Simulation summary

Q: What does r2SCAN with HSE06 band edges give for a missing oxygen atom in calcium silver oxide (CaAg2O4) [I4_1/a] (host decomposition products as atomic reservoirs)?
A: The formation energy with Fermi level in mid gap is 1.16 eV.